According to DFT (LDA), Mg2SeS (Fmm2) has a MgSe–MgS mixing energy (I-43m endmembers as reference) of 1.869 meV per atom.